Simulation summary

| Crystal | Symmetry | System | Theory | Result |
|---|---|---|---|---|
| Ni | - | Ta$_{Ni}$, 1 of 27 replaced | DFT (PBEsol) | lattice constant a 3.489 Å; average of the 12 shortest interatomic distances from the doping site 2.491 Å; ΔV$_{atom}$/V$_{atom}$ 2.278 % |
| BaAg2Al2 | P4/nmm | - | r2SCAN meta-GGA | lattice constant a 4.610 Å; unit-cell parameter c 11.19 Å |
| TaTi$_{2}$Sn$_{2}$Se$_{10}$ | C2/m | - | r2SCAN+D3(BJ) | lattice constant a 6.337 Å; lattice parameter b 18.72 Å; unit-cell parameter c 6.087 Å; ρ$_{calc}$ 5.997 g/cm^3; ⟨d$_{NN}$⟩ 2.592 Å; cell angle beta (conventional cell) 90.07 deg |
| ScPt$_{2}$Ag | I4/mmm | Li$_{Ag}$, 1 of 8 replaced | r2SCAN meta-GGA | lattice constant a 4.126 Å; unit-cell parameter c 7.691 Å; average of the 12 shortest interatomic distances from the doping site 2.813 Å; ΔV$_{atom}$/V$_{atom}$ -0.659 % |